Compound; Space group; Case; Functional; Remark; Ionisation energy [eV]
MgTe2(010) surface; Pnnm; 10.6 Å thin film; DFT-LDA; -; 4.9
SrZnCl4; I41/a; (001) surface, 14.3 Å film; r2SCAN meta-GGA; -; 7.9
Sc2S3; -; nanosheet; r2SCAN meta-GGA; -; 7.4
BaV2CoO8; P-3; (10-10) surface, 13.4 Å film; HSE06 hybrid DFT; doubtful: this k-mesh is coarse for a metal; 8.4
Cs2PdH4; P42/mnm; (100) surface, 12.2 Å film; r2SCAN meta-GGA; -; 4.2
MgLa2SnO6(11-20) surface; R-3; 11.4 Å thin film; HSE06 hybrid DFT; -; 6.9
GeS; -; nanosheet; HSE06 hybrid DFT; doubtful; 7.1
PdCl2; -; neutral point defect V(Pd) in a sheet, supercell of 36 atoms; HISS; doubtful; 8.4
Ca2CdO3(001) surface; Immm; 15.0 Å thin film; r2SCAN meta-GGA; -; 3.5
PdAgF4(001) surface; P21/c; 11.2 Å thin film; r²SCAN+SOC; -; 6.9
HgSbTeI(010) surface; Cm; 6.4 Å thin film; HSE06 hybrid DFT; -; 5.4
Ra2TeH2; -; (101)-oriented film, about 8 Å thick, orientation given in the ordered crystal's axes, with fluorine in place of the outermost hydrogen; r2SCAN meta-GGA; -; 2.6
BaCrO4(100) surface; I41/amd; 7.8 Å thin film; DFT (PBEsol); -; 6.9
InAl4As2Sb3; Cm; (010) surface, 6.4 Å film; DFT (PBEsol); -; 5.0
Sr2CaP4(010) surface; Fdd2; 8.6 Å thin film; HSE06 hybrid DFT; -; 3.5
K4CdBi2(11-20) surface; R-3m; 15.2 Å thin film; N12-SX; -; 3.0